Calculated properties

crystal; space group; system; functional; remark; result
hydroxylated monoclinic ZrO2(-111), with 4.5 bridging OH per nm²; -; "surface Zr atom (bonded to 6 O, and to I of the adsorbate; 1.7 Å below the adsorbate-free surface's top heavy atom) beside reacted HI (split into I (on Zr) and H (on O)), coverage 0.75 per nm²"; r²SCAN ΔSCF on r²SCAN+rVV10 geometries; "its lab check passed, but had no case like this; its calibration, in a metal, may not carry over; other products may be lower; less sure for a transition metal in a compound"; Zr 3d5/2 BE (vs. E_vac of the adsorbate-free surface, one-point calibration to experiment) 186.14 eV
SiH3Cl* → SiH3* + Cl* on Ni/Si-terminated NiSi(111) with 1.9 Me-amd per nm²; -; 1.54 nm² cell, Me-amd: N,N'-dimethylacetamidinate; harmonic transition-state theory on optB88-vdW//rev-vdW-DF2; "the same calculation in rev-vdW-DF2 missed its lab check on clean surfaces' barriers; the saddle has no imaginary mode on a rigid slab; the layer rearranges into a higher form than its reference, and a lower one may exist; the search may have missed a lower arrangement of the layer; a lower path, on which other bonds change too, may exist; the barrier may be too low, as DFT didn't follow the whole path; getting through the layer probably has a higher barrier"; log10 of the reactive uptake coefficient at 300 °C, excluding site blocking by the layer -3.8
β-Si3N4(0001) with 6.0 OH and 6.0 NH per nm²; -; "Ta atom (in C10H31N5Ta, which has no bond to the surface; bonded to 5 N) of reacted Ta(NMe2)5 (turned into C10H31N5Ta (with H from the slab, with no bond to the surface)), coverage 0.67 per nm²"; HSE06 ΔSCF on r²SCAN+rVV10 geometries; "not checked against measurements; the surface is metastable, as it has a lower form; other products may be lower; less sure for a transition metal in a compound"; Ta 4f7/2 core-level binding-energy shift relative to Ta with 5 N neighbours in gaseous PDMAT 1.61 eV
the reaction CCCHCO* → CHCC* + CO* on Rh(100); -; -; r²SCAN+rVV10//rev-vdW-DF2; not checked against measurements; energy change of the surface reaction, each species adsorbed on its own -0.46 eV
amorphous indium gallium zinc oxide with an atomic ratio of In:Ga:Zn = 3:2:1; -; "O atom (of a hydroxyl; neighbours Ga at 2.10 Å (which has 5 O), In at 2.14 Å (5 O), In at 2.33 Å (6 O); H at 0.973 Å; 0.97 Å from the defect) at interstitial H (charge -1; as a hydroxyl; nearest metals Ga at 2.6 Å, In at 2.7 Å, In at 2.8 Å, In at 3.0 Å and In at 3.4 Å)"; LAK ΔSCF on r²SCAN geometries; "a learned potential made the glass; it may ionize in a larger cell; metals trap two of the electrons, and in HSE06 such forms are almost never as stable as charge +1; without the cell's charged background, about 0.2 eV higher per unit of positive charge"; XPS chemical shift ΔEb of the O 1s level relative to its mean in the defect-free film 1.68 eV
4H-SiC; P63mc; point defect Ru_i, 4H polytype, charge +1, spin 1/2, about Cs symmetry, nucleus: C with 4 Si at 1.86 to 1.98 Å and 1 Ru at 2.35 Å, 2.35 Å from the atom with the most spin; PBEsol on HSE06 geometries; -; spin density integrated over the atom's Voronoi cell 0.062 electrons
bare Nb(110) surface; -; ordered monolayer of the carboxylic acid C7H6O2 (R-COOH → RCOO* + ½ H2, R = phenyl), 4.34 molecules/nm², 2 per cell; rev-vdW-DF2; a carboxylate has bent over, and binds through its carbon too; "average number of bonds between adsorbate and surface, Nb 8 per molecule; average adsorbate–substrate bond length d(O–Nb) 2.20 Å; average adsorbate–substrate bond length d(C–Nb) 2.51 Å"
Al-site Mo near the a-Al2O3/a-InGa3Zn2O8 interface; -; distance to interface 1 = 0.0 Å, in a-InGa3Zn2O8, O coordination number 5; r2SCAN meta-GGA; "one site in one model; the glass itself may hold the carrier"; "thermodynamic transition level ε(+3/+2) relative to the valence band maximum of amorphous InGa3Zn2O8 0.63 eV; thermodynamic transition level ε(+2/+1) relative to the valence band maximum of amorphous InGa3Zn2O8 1.71 eV"
rock salt ZnO with Se on 2.08% of the anion sites; -; Zn48O47Se cell at its equilibrium lattice parameters; r²SCAN+rVV10; -; cell volume per cation 19.62 Å3
Si(100)-(2×1), with one H on each dimer atom; -; band of the antisymmetric C-H stretch of CH2 bonded to two C (one mode per cell) at the reacting site after the step Si-H* + Ru(EtCp)(dmpd) → Si-Ru(EtCp)* + Hdmpd (dmpd = 2,4-dimethylpentadienyl), 1.2 nm² cell; DFT (PBEsol); the product may have lower forms; harmonic vibrational frequency 2958 cm^-1
SiO2 on Si(001); -; Si dangling bond (backed by three Si, a centre of the Pb family) near the interface, 0.9 Å into the Si from interface 1, total charge 0, reaction: Si-H + H′2 → Si-H′ + HH′; r2SCAN meta-GGA; "one path at one site in one model; the same calculation in HSE06 missed its lab check"; "energy of the reaction's starting structure, taking the isolated uncharged passivated site plus H2 in vacuum as zero 0.10 eV; transition-state energy relative to the isolated neutral passivated site and gas-phase H2 2.74 eV; ΔE of the final state (reference: passivated site alone at q = 0 and free H2) 0.24 eV"
reaction Al(C2H5)Br* → AlBr* + C2H5* on Al-terminated D0₂₃-ZrAl3(110); -; -; harmonic transition-state theory on optB88-vdW//rev-vdW-DF2; the same calculation in rev-vdW-DF2 missed its lab check on barriers; "200 °C forward rate constant, log10(k/s⁻¹) 7.8; 300 °C forward rate constant, log10(k/s⁻¹) 8.6; 400 °C forward rate constant, log10(k/s⁻¹) 9.1; common logarithm of the rate constant of the back reaction in s⁻¹ per site, at 300 °C and unit coverages 11.8"
sp²-hybridized amorphous BN; -; reaction B-N + H2S → B-SH + H-N of one molecule with one B-N bond, typical-bond average, N = 3; r²SCAN on r²SCAN+rVV10 geometries; "barely checked against measurements; the glass is a bond-switching model; probably about 0.2 eV too low, to judge by coupled cluster on molecules; at some sites the attacked bond doesn't fully break; at some sites a higher saddle may lie on the way"; "ΔE‡ (relative to the separated gas molecule and glass) 2.42 eV; energy barrier relative to the most stable pre-reaction complex at the bond 2.22 eV"
Ge-doped InAlP2 (P4̅m2), 6.25% Ge_P, 1.4×10²¹ cm⁻³; -; ordered alloy, neutral dopants in a periodic supercell, undoped r2SCAN lattice parameters, without SOC; TASK on r²SCAN geometries; "not checked against measurements; its carriers are neither clearly free nor bound; the valence band edge is ill-defined"; "dopant-induced shift ΔE of the lowest-lying sublevel of the minority-spin valence-band edge -0.581 eV; VBM spectral weight in the lowest of its split levels (minority spin) 8 %; minority-spin VB edge shift (doped − undoped), second-lowest split level -0.334 eV; VBM spectral weight in the second lowest of its split levels (minority spin) 20 %; doping-induced shift of the third-lowest split valence-band-edge level in the minority-spin channel 0.289 eV; share of the valence band edge spectral weight carried by its third-lowest sublevel, minority spin 41 %"
amorphous oxide of In and Ga in the atomic ratio 3:1; -; "Ga atom (bonded to 4 O; 3.20 Å from the defect) at an O vacancy holding one H (charge -1; as H on metal; the missing O was bonded to 3 In and 1 Ga; nearest metals Ga at 1.7 Å, In at 1.9 Å, In at 2.4 Å, In at 2.5 Å and In at 3.6 Å)"; HSE06 on r²SCAN geometries; "such values missed their lab check; a learned potential made the glass; it may ionize in a larger cell; metals trap two of the electrons, and in HSE06 such forms are almost never as stable as charge +1; the sign means little, as η is near 1"; C_Q(⁷¹Ga) -20.5 MHz
bixbyite La2O3; -; point defect In_La, Wyckoff 8a site with 6 O neighbours, mean distance 2.45 Å, chemical potentials set to the elemental phases; rev-vdW-DF2 with HSE06 band edges; not checked against measurements; "midgap formation energy 5.47 eV; equilibrium charge state for a mid-gap Fermi level 0.00 e"